Simulation summary

[r2SCAN+rVV10] single Al adatom on 3% biaxially tensile-strained Ti(0001) (remark: this method missed its lab check on metal adatoms): adatom adsorption energy, E_ads = E(slab+atom) − E(slab) − E(atom) = -3.556 eV
[r2SCAN+rVV10] β-Ga₂O₃(010) fluorinated to 2.9 terminal F and 8.7 bridging F per nm², etch step *GaF3 + HCl(g) → *GaF3-Cl + H (on 1 O), where Cl is shared with Ga (HCl splitting its H-Cl bond), cell area 1.37 nm² (remark: the surface is metastable, as it has a lower form): Ga-Cl distance at the transition state (a bond that the reaction forms) = 2.85 Å, chlorine–hydrogen separation in the transition state for the bond that breaks = 1.54 Å, ν_imag(TS) (lower bound) = 291 cm⁻¹
[optB88-vdW//rev-vdW-DF2] reaction H₂O* → OH* + H* on Ru(0001) precovered with 1.3 hfac per nm², 1.59 nm² cell, hfac: hexafluoroacetylacetonate (remark: the same calculation in rev-vdW-DF2 missed its lab check on clean surfaces' barriers; the barrier may be too high, as the path starts above the reactants' lowest state; any barrier to entering the layer is left out): transition-state energy referenced to the vapor-phase reactant = 0.19 eV
[optB88-vdW//rev-vdW-DF2] reaction Ni(CH2CHCH2)(Cp)* → Ni(Cp)* + CH2CHCH2* on Ni/Si-terminated NiSi(111) precovered with 5.2 Cl per nm², supercell area of 1.16 nm² (remark: the same calculation in rev-vdW-DF2 missed its lab check on clean surfaces' barriers; the layer rearranges into a higher form than its reference, and a lower one may exist; the search may have missed a lower arrangement of the layer; it binds differently on the clean surface): ΔETS relative to the clean surface (gas-phase reference for both) = 1.58 eV